According to AM05, D024 Ni3Ti has a K_0 of 214 GPa.

In the lab, Eu (bcc, Im-3m) shows a bulk modulus of 8.3 GPa (300 K). According to r2SCAN+rVV10, Eu in Im-3m has a K_0 of 16 GPa.